Within r²SCAN + spin-orbit coupling, monoclinic K2FeF5·H2O [C2/c] is found to have a Fe orbital moment for magnetization along the b axis of 0.012 μ_B and a Fe orbital magnetic moment (spin quantization axis along [−0.40 0 1]) of 0.012 μ_B.

orthorhombic tungsten(IV) telluride was studied in r²SCAN + spin-orbit coupling (remark: The undoped crystal's own electrons and holes change the coefficient by 10 μV/K or more up to 10²⁰ per cm³ at 300 K, up to 10²¹ at 600 K and up to 10²¹ at 900 K, and the second set's often at heavier doping and lower temperature too. Those values, of which some even have their sign reversed, hang on the overlap, and on giving electrons and holes the same relaxation time. r2SCAN can close a real gap), where its Seebeck coefficient S_c of the undoped material at 600 K equals -7 uV/K and its Seebeck coefficient S_c of the undoped material at 900 K equals 0 uV/K.